compound	symmetry	case	method	result
C<sub>3</sub>GeSi<sub>3</sub>Sn	P1	N replacing C (site 6 of 6), site fraction 1/12	HISS	DOS within ~0.4 eV of E<sub>F</sub> 0.089 states/eV per atom
Fe<sub>13</sub>Ga<sub>9</sub>	C2/m	neutral Fe vacancy defect (site 5 of 6), simulation box of 44 atoms	DFT-PBEsol	DOS within ~0.4 eV of E<sub>F</sub> 0.779 states/eV per atom; spin polarization around the Fermi energy -42.10 %; net μ<sub>spin</sub> per cell 49.78 μ_B; highest spin magnetic moment among all atomic sites 2.276 μ_B
Au<sub>2</sub>Sn<sub>5</sub>Sr<sub>5</sub>	C2/m	neutral Sr vacancy defect (next to 1 Au, 8 Sn and 5 Sr), simulation box of 36 atoms	rev-vdW-DF2	DOS within ~0.4 eV of E<sub>F</sub> 0.598 states/eV per atom
Nb<sub>6</sub>WZn	I4/mmm	Cu replacing Zn, site fraction 1/4	DFT-r2SCAN	DOS within ~0.4 eV of E<sub>F</sub> 0.958 states/eV per atom